Computed values

Q: What does r2SCAN+rVV10 give for Ag2CdSnSe3S (Cm)?
A: The net moment is 0.00 μB per atom.